Calculated properties

Nb_6 cluster adsorbed on the α-cristobalite SiO2(101) surface at a coverage of 4.9 single silanols/nm², lowest-energy structure found, unreacted with the surface; rev-vdW-DF2 (remark: the same calculation in r2SCAN+rVV10 missed its lab check; rests on an intact structure that is metastable against reacting with the surface; the program warned about an electronic state); Eb/n relative to isolated gas-phase atoms (positive = bound) 4.79 eV